First-principles data

- magnesium-doped HfO₂ in the polar Pca2_1 phase, Mg on 3.12% of cation sites with compensating V_O on 1.56% of O sites, (111) film at +2% biaxial strain, one quasi-random Hf31MgO63 cell, uniform polarization reversal with the polar and spacer layers swapping roles: DFT (PBEsol) (remark: the same calculation in r2SCAN+rVV10 missed its lab check; another path to the same state is lower; real films switch at far lower fields) intrinsic coercive field from the maximum slope of the switching path, forward 14.0 MV/cm, Ec,int from the path's maximum slope, backward direction 11.8 MV/cm
- polar orthorhombic (space group No. 29) ZrO₂ co-substituted with La (6.25% of cation sites) and Ce (3.12% of cation sites) plus compensating O-site vacancies (1.56% of O sites), stress-free, one quasi-random Zr29La2CeO63 cell, uniform polarization reversal with oxygen crossing the cation planes, through Pbcm: r²SCAN+rVV10 (remark: this method missed its lab check; real films switch at far lower fields) intrinsic coercive field from the maximum slope of the switching path, forward 13.4 MV/cm, Ec,int from the path's maximum slope, backward direction 13.7 MV/cm
- wurtzite Ga0.75Sc0.25N with B on 2.08% of the cation sites, stress-free, one quasi-random Ga35Sc12BN48 cell, uniform polarization reversal through the layered hexagonal structure: DFT (PBEsol) (remark: the same calculation in r2SCAN+rVV10 missed its lab check; real films switch at far lower fields) intrinsic coercive field from the maximum slope of the switching path, forward 23.2 MV/cm, Ec,int from the path's maximum slope, backward direction 23.1 MV/cm
- lanthanum-doped Hf₀.₅Zr₀.₅O₂ in the polar Pca2_1 phase, La on 6.25% of cation sites with compensating V_O on 1.56% of O sites, (001) film at -2% biaxial strain, one quasi-random Hf15Zr15La2O63 cell, uniform polarization reversal with oxygen crossing the cation planes, through Pbcm: DFT-LDA (remark: the same calculation in r2SCAN+rVV10 missed its lab check; real films switch at far lower fields) intrinsic coercive field from the maximum slope of the switching path, forward 19.0 MV/cm, Ec,int from the path's maximum slope, backward direction 17.3 MV/cm
- polar orthorhombic HfO₂ (space group Pca2_1) with 12.5% of the cations replaced by La and 12.5% by Ta, stress-free, one quasi-random Hf24La4Ta4O64 cell, uniform polarization reversal with oxygen crossing the cation planes, through Pbcm: r²SCAN+rVV10 (remark: this method missed its lab check; the polar phase is strongly distorted; real films switch at far lower fields) intrinsic coercive field from the maximum slope of the switching path, forward 13.0 MV/cm, Ec,int from the path's maximum slope, backward direction 15.7 MV/cm
- Y-doped, O-deficient Pca2_1 HfO₂ with Y on 6.25% of cation sites and O vacancies on 1.56% (charge-compensating) plus 1.56% (uncompensated) of the O sites, stress-free, one quasi-random Hf30Y2O62 cell, uniform polarization reversal with the polar and spacer layers swapping roles: r²SCAN+rVV10 (remark: this method missed its lab check; real films switch at far lower fields) intrinsic coercive field from the maximum slope of the switching path, forward 14.8 MV/cm, Ec,int from the path's maximum slope, backward direction 10.0 MV/cm
- Ce-doped Pca21 HfO₂, 6.25% of cation sites, with (010)-layered dopants occupying adjacent cation planes in sequence, stress-free, Hf30Ce2O64 cell, uniform polarization reversal through the tetragonal structure: DFT-LDA (remark: the same calculation in r2SCAN+rVV10 missed its lab check; real films switch at far lower fields) intrinsic coercive field from the maximum slope of the switching path, forward 17.0 MV/cm, Ec,int from the path's maximum slope, backward direction 17.0 MV/cm
- wurtzite Al0.75Sc0.25N with La on 16.7% of the cation sites, (0001) film at +2% biaxial strain, one quasi-random Al28Sc12La8N48 cell, uniform polarization reversal through the layered hexagonal structure: r²SCAN+rVV10 (remark: this method missed its lab check; real films switch at far lower fields) intrinsic coercive field from the maximum slope of the switching path, forward 21.0 MV/cm, Ec,int from the path's maximum slope, backward direction 22.0 MV/cm
- calcium-doped HfO₂ in the polar Pca2_1 phase, Ca on 3.12% of cation sites with compensating V_O on 1.56% of O sites, (111) film at +3% biaxial strain, one quasi-random Hf31CaO63 cell, uniform polarization reversal with the polar and spacer layers swapping roles: r2SCAN meta-GGA (remark: the same calculation in r2SCAN+rVV10 missed its lab check; another path to the same state is lower; real films switch at far lower fields) intrinsic coercive field from the maximum slope of the switching path, forward 8.2 MV/cm, Ec,int from the path's maximum slope, backward direction 7.0 MV/cm
- polar orthorhombic (space group No. 29) Hf₀.₅Zr₀.₅O₂ co-substituted with Gd (3.12% of cation sites) and Ga (3.12% of cation sites) plus compensating O-site vacancies (1.56% of O sites), stress-free, one quasi-random Hf15Zr15GdGaO63 cell, uniform polarization reversal with the polar and spacer layers swapping roles: DFT-LDA (remark: the same calculation in r2SCAN+rVV10 missed its lab check; real films switch at far lower fields) intrinsic coercive field from the maximum slope of the switching path, forward 8.3 MV/cm, Ec,int from the path's maximum slope, backward direction 8.1 MV/cm
- polar orthorhombic HfO₂ (space group Pca2_1) with 12.5% of the cations replaced by La and 6.25% by Mo, stress-free, one quasi-random Hf26La4Mo2O64 cell, uniform polarization reversal with oxygen crossing the cation planes, through Pbcm: r2SCAN meta-GGA (remark: the same calculation in r2SCAN+rVV10 missed its lab check; real films switch at far lower fields) intrinsic coercive field from the maximum slope of the switching path, forward 17.8 MV/cm, Ec,int from the path's maximum slope, backward direction 23.9 MV/cm
- Pca2₁ ZrO₂ with 6.25% Ce on the cation sites, stress-free, one quasi-random Zr30Ce2O64 cell, uniform polarization reversal through the tetragonal structure: r2SCAN meta-GGA (remark: the same calculation in r2SCAN+rVV10 missed its lab check; real films switch at far lower fields) intrinsic coercive field from the maximum slope of the switching path, forward 8.6 MV/cm, Ec,int from the path's maximum slope, backward direction 8.3 MV/cm
- wurtzite Al₀.₇₅Sc₀.₂₅N doped with 16.7% Ga on the cation sites, (0001) film at -1% biaxial strain, one quasi-random Al28Sc12Ga8N48 cell, uniform polarization reversal through the layered hexagonal structure: DFT (PBEsol) (remark: the same calculation in r2SCAN+rVV10 missed its lab check; real films switch at far lower fields) intrinsic coercive field from the maximum slope of the switching path, forward 29.8 MV/cm, Ec,int from the path's maximum slope, backward direction 29.7 MV/cm
- gallium-doped Hf₀.₅Zr₀.₅O₂ in the polar Pca2_1 phase, Ga on 6.25% of cation sites with compensating V_O on 1.56% of O sites, (001) film at -2% biaxial strain, one quasi-random Hf15Zr15Ga2O63 cell, uniform polarization reversal with oxygen crossing the cation planes, through Pbcm: r²SCAN+rVV10 (remark: this method missed its lab check; real films switch at far lower fields) intrinsic coercive field from the maximum slope of the switching path, forward 14.6 MV/cm, Ec,int from the path's maximum slope, backward direction 13.0 MV/cm
- wurtzite Al₀.₇₅Sc₀.₂₅N doped with 4.17% Y on the cation sites, stress-free, one quasi-random Al34Sc12Y2N48 cell, uniform polarization reversal through the layered hexagonal structure: DFT (PBEsol) (remark: the same calculation in r2SCAN+rVV10 missed its lab check; real films switch at far lower fields) intrinsic coercive field from the maximum slope of the switching path, forward 13.6 MV/cm, Ec,int from the path's maximum slope, backward direction 13.0 MV/cm
- polar orthorhombic (Pca21) ZrO2 with Sb on 12.5% of the cation sites and compensating vacancies on 3.12% of the O sites, stress-free, one quasi-random Zr28Sb4O62 cell, uniform polarization reversal through the tetragonal structure: r²SCAN+rVV10 (remark: this method missed its lab check; probably an upper bound; real films switch at far lower fields) intrinsic coercive field from the maximum slope of the switching path, forward 10.7 MV/cm, Ec,int from the path's maximum slope, backward direction 4.0 MV/cm